DFT results

Compound; Case; Method; Remark; Initial-state oxygen 1s core-electron binding energy minus its mean value in the film without defects [eV]; O 1s binding energy shift without final-state effects, relative to the same atom in the absence of the defect [eV]
a-GaZnO (Ga:Zn = 2:1); "O atom (bonded to 2 Ga and 1 Zn; 3.41 Å from the defect) at an O vacancy (charge +2; the missing O was bonded to 2 Ga and 1 Zn; nearest metals Zn at 1.7 Å, Ga at 2.2 Å, Ga at 2.6 Å, Ga at 3.1 Å and Zn at 3.1 Å)"; r²SCAN; "not checked against measurements; a learned potential made the glass; includes a lasting rearrangement of the glass; without the cell's charged background, about 0.2 eV higher per unit of positive charge; with the core hole its sign may differ"; -0.15; 0.26
a-InGaO (In:Ga = 1:2); "O atom (bonded to 1 In and 2 Ga; to 2 In and 1 Ga without the defect; 2.49 Å from the defect) at an O vacancy (charge +2; the missing O was bonded to 3 Ga; nearest metals Ga at 2.2 Å, Ga at 2.6 Å, Ga at 2.6 Å, Ga at 3.1 Å and Ga at 3.2 Å)"; r²SCAN; "not checked against measurements; a learned potential made the glass; includes a lasting rearrangement of the glass; without the cell's charged background, about 0.2 eV higher per unit of positive charge; with the core hole its sign may differ"; -0.23; -0.22